Computed values

* Al2 Hf1 Ti3 (P-3m1), substitutional Ta on the Hf site, 1 in 6: r2SCAN+SOC electronic DOS in a window of about ±0.4 eV centered on the Fermi energy 0.900 states/eV per atom
* Al1 Au2 Ba1 Sn1 (P4/nmm), neutral Al vacancy defect, 30-atom cell: SOGGA electronic DOS in a window of about ±0.4 eV centered on the Fermi energy 0.435 states/eV per atom
* Ca4Cu (P-421c): HISS electronic DOS in a window of about ±0.4 eV centered on the Fermi energy 0.732 states/eV per atom, C11 45.59 GPa, C12 9.58 GPa, C13 9.90 GPa, C33 34.09 GPa, C44 0.15 GPa
* Ca2 Sn1 Zn1 (P4/mmm): vdW-DF2 electronic DOS in a window of about ±0.4 eV centered on the Fermi energy 0.440 states/eV per atom
* Mg3PtPd2Zn3 (P-62m): r2SCAN+SOC electronic DOS in a window of about ±0.4 eV centered on the Fermi energy 0.325 states/eV per atom
* Co2 Fe5 Mn1 (I4/mmm), neutral interstitial B, 32-atom cell: GGA-PBEsol electronic DOS in a window of about ±0.4 eV centered on the Fermi energy 1.021 states/eV per atom, spin polarisation of the electronic states near the Fermi level 11.93 %, total spin magnetic moment of the cell 65.72 μB, maximum local spin moment 2.412 μB
* Cu1 F5 Fr2 (P4/mmm), neutral F vacancy defect (5-fold site), 32-atom cell: r2SCAN+D4 electronic DOS in a window of about ±0.4 eV centered on the Fermi energy 0.078 states/eV per atom, spin polarisation of the electronic states near the Fermi level -57.09 %, total spin magnetic moment of the cell 7 μB, maximum local spin moment 1.173 μB
* HfNbRh6 (P4/mmm), neutral Nb-on-Rh antisite (site 2 of 2), 32-atom cell: GGA-PBEsol electronic DOS in a window of about ±0.4 eV centered on the Fermi energy 0.722 states/eV per atom
* Al2 Cu1 Ni3 (P4/mmm), neutral Ni vacancy defect (next to 8 Al and 6 Ni), 24-atom cell: HSE (remark: doubtful: the average over energy may be far from the value at the Fermi level itself, and can even change the other way) electronic DOS in a window of about ±0.4 eV centered on the Fermi energy 0.312 states/eV per atom
* Ir1 Ni1 Se4 (C2/m), substitutional S on the Se site (next to 2 Ir and 1 Ni), 1 in 24: rVV10 electronic DOS in a window of about ±0.4 eV centered on the Fermi energy 0.526 states/eV per atom
* Pt1 Rh2 (P-3m1), neutral antisite Pt on the Rh sublattice, 27-atom cell: GGA-PBEsol electronic DOS in a window of about ±0.4 eV centered on the Fermi energy 1.504 states/eV per atom
* Ta2Zn3Al3 (Pmmm), Ag substituting for Zn (next to 4 Al, 4 Ta and 4 Zn), 1 in 12: r²SCAN electronic DOS in a window of about ±0.4 eV centered on the Fermi energy 0.275 states/eV per atom
* Al5 In1 P4 Sb2 (P3m1): HISS (remark: doubtful: the average over energy may be far from the value at the Fermi level itself, and can even change the other way) electronic DOS in a window of about ±0.4 eV centered on the Fermi energy 0.039 states/eV per atom
* Al1 Nb1 Ru2 (Fm-3m): N12 electronic DOS in a window of about ±0.4 eV centered on the Fermi energy 0.121 states/eV per atom
* Ni2 Si2 Yb1 (Fmmm): HSEsol electronic DOS in a window of about ±0.4 eV centered on the Fermi energy 0.521 states/eV per atom
* Hf1 Ni3 Zn2 (P-3m1): r²SCAN electronic DOS in a window of about ±0.4 eV centered on the Fermi energy 0.590 states/eV per atom
* Pt2AgGe (C2/m): GGA-PBEsol electronic DOS in a window of about ±0.4 eV centered on the Fermi energy 0.347 states/eV per atom
* Al3 As1 N1 Sb1 (Cm), neutral N vacancy defect (site 1 of 2), 36-atom cell: r²SCAN electronic DOS in a window of about ±0.4 eV centered on the Fermi energy 0.162 states/eV per atom
* Sr2Rh3CuGa4 (P-4m2), neutral H interstitial, 30-atom cell: vdW-DF-cx electronic DOS in a window of about ±0.4 eV centered on the Fermi energy 0.507 states/eV per atom
* RhNi4CuAl6 (Amm2), neutral Ni vacancy (site 4 of 4), 24-atom cell: HSE electronic DOS in a window of about ±0.4 eV centered on the Fermi energy 0.276 states/eV per atom
* Se4 Ti1 Zr1 (P2/m), substitutional vanadium on the Zr site, 1 in 4: rVV10 electronic DOS in a window of about ±0.4 eV centered on the Fermi energy 0.360 states/eV per atom, spin polarisation of the electronic states near the Fermi level 35.75 %, total spin magnetic moment of the cell 1.401 μB, maximum local spin moment 1.274 μB
* In4 Ir3 Rh1 (I4/mmm), neutral interstitial N, 32-atom cell: HSEsol electronic DOS in a window of about ±0.4 eV centered on the Fermi energy 0.388 states/eV per atom
* MnAuSe4 (P2/m), Br substituting for Se (next to 2 Au and 1 Mn), 25% Br: optB88-vdW electronic DOS in a window of about ±0.4 eV centered on the Fermi energy 0.486 states/eV per atom, spin polarisation of the electronic states near the Fermi level -21.11 %, total spin magnetic moment of the cell 1.828 μB, maximum local spin moment 2.060 μB
* Al3 Nb12 Ti1 (Pmmm): vdW-DF3-opt2 electronic DOS in a window of about ±0.4 eV centered on the Fermi energy 1.153 states/eV per atom
* Co1 Cu2 Ni1 (P3m1): WC electronic DOS in a window of about ±0.4 eV centered on the Fermi energy 0.872 states/eV per atom, spin polarisation of the electronic states near the Fermi level -56.20 %, maximum local spin moment 1.642 μB
* D019 Ti3In (P6_3/mmc), substitutional Hg on the In site, 1 in 6: r²SCAN (remark: doubtful: the average over energy may be far from the value at the Fermi level itself, and can even change the other way) electronic DOS in a window of about ±0.4 eV centered on the Fermi energy 1.177 states/eV per atom
* Al1 Nb6 W1 (Pm-3), neutral antisite Nb on the W sublattice, 32-atom cell: HSEsol electronic DOS in a window of about ±0.4 eV centered on the Fermi energy 0.667 states/eV per atom
* Co1 Cu1 Pt1 Ti1 (Pmmm), substitutional Zn on the Pt site, 1 in 8: HSE electronic DOS in a window of about ±0.4 eV centered on the Fermi energy 0.374 states/eV per atom
* TiMn3Ir2Al2 (P-4m2), Co substituting for Mn (14-fold site), 1 in 12: r²SCAN (remark: doubtful) electronic DOS in a window of about ±0.4 eV centered on the Fermi energy 0.666 states/eV per atom, spin polarisation of the electronic states near the Fermi level -44.79 %, total spin magnetic moment of the cell 36.3 μB, maximum local spin moment 3.499 μB
* Al1 Ga1 Ru4 Sc2 (P4/mmm), neutral antisite Ru on the Sc sublattice (site 1 of 2), 32-atom cell: HSE electronic DOS in a window of about ±0.4 eV centered on the Fermi energy 0.769 states/eV per atom
* Au1 Co1 In3 (P3m1), substitutional Sn on the In site (9-fold site), 1 in 18: BLYP electronic DOS in a window of about ±0.4 eV centered on the Fermi energy 0.403 states/eV per atom
* MgScIr4Ga2 (P4/mmm), Sn substituting for Ga (site 2 of 2), 12.5% Sn: TM electronic DOS in a window of about ±0.4 eV centered on the Fermi energy 0.174 states/eV per atom